Compound & Case & Functional & Remark & Result \\
\hline
c-BAs & Zn interstitial defect (Zn$_{i}$) & DD-RSH-CAM & this charge state isn't settled & nearest-neighbour Zn–B distance, charge state +2 2.14 Å; nearest-neighbour Zn–B distance, charge state +1 2.14 Å; nearest-neighbour Zn–B distance, charge state 0 2.13 Å \\
hexagonal BN & Zn interstitial defect (Zn$_{i}$) & r2SCAN+rVV10 & - & nearest-neighbour Zn–B distance, charge state -1 2.07 Å \\